- InGaZnO4 in a low-density amorphous state at 4.75 g/cm³, O atom (bonded to 1 In and 2 Zn at 1.86 to 2.12 Å), sample 1, generated by quenching, no defect introduced: DFT (r2SCAN) (remark: such values missed their lab check; a learned potential made the glass) ¹⁷O quadrupole coupling constant (C_Q) 5.87 MHz, quadrupolar asymmetry 0.11